Cl at the Σ7 (321)[-111] symmetric tilt grain boundary in fcc Rh, substituting for Rh 3.4 Å from the boundary plane, one solute atom per 0.81 nm² / r2SCAN (remark: this method missed its lab check) / energy change on moving the solute from a substitutional site in bulk Rh to the segregation site -0.35 eV
silicon at the coincidence-lattice interface of rhodium (111) with the oxygen-terminated (0001) face of α-quartz SiO₂, substituting for Rh 0.9 Å from the interface plane, one solute atom per 0.81 nm², matched at 13:4 surface cells, rotated by 13.9°, SiO2 strained by -1.5% and -1.5% / r2SCAN (remark: not checked against measurements; an idealized interface, with no sites tried inside the SiO2; a lower, rearranged form isn't counted) / energy change on moving the solute from a substitutional site in bulk Rh to the segregation site -1.19 eV